Simulation summary

Compound & System & Method & Remark & Result \\
\hline
gas-phase reaction SiH(OMe)3 → SiH(OMe)2 + OMe & - & ωB97M-V//PBE0-D3(BJ) in PySCF & not checked against measurements & bond dissociation enthalpy, ΔH_298 508.2 kJ/mol \\
gas-phase reaction Co(acnac)3 → Co(acnac)2 + acnac & acnac: 4-methylamino-3-penten-2-onato & ωB97M-V//PBE0-D3(BJ) & not checked against measurements; the functionals disagree widely; a ground state's spin is unsure & bond dissociation enthalpy, ΔH_298 185.2 kJ/mol; reaction Gibbs free energy at 298 K and 1 bar 100 kJ/mol; reaction Gibbs free energy at 500 K and 1 bar 44 kJ/mol; reaction Gibbs free energy at 700 K and 1 bar -10 kJ/mol \\
the gas-phase reaction YCl2(NH2) → YCl2 + NH2 & - & ωB97M-V//PBE0-D3(BJ) & not checked against measurements & bond dissociation enthalpy, ΔH_298 428.6 kJ/mol; reaction Gibbs free energy at 298 K and 1 bar 383 kJ/mol; reaction Gibbs free energy at 500 K and 1 bar 352 kJ/mol; reaction Gibbs free energy at 700 K and 1 bar 321 kJ/mol \\
gas-phase reaction AsMe2(OSiMe3) → AsMe2 + OSiMe3 & - & CCSD(T)//PBE0-D3(BJ) & not checked against measurements & bond dissociation enthalpy, ΔH_298 369.6 kJ/mol \\